AlN, substitutional Fe on the Al site (Fe_Al), charge +1, spin 2, about C3v symmetry, nucleus: N with 1 Fe at 1.89 Å and 3 Al at 1.95 Å, 1.89 Å from the atom with the most spin
functional: DFT-HSE06
¹⁴N A-tensor eigenvalue of smallest magnitude: 4.09 MHz
nitrogen-14 hyperfine interaction tensor eigenvalue with the middle absolute value: 4.09 MHz
¹⁴N HFC tensor principal value of greatest magnitude: -7.07 MHz
core spin-polarisation contribution to the ¹⁴N Fermi contact term: 2.50 MHz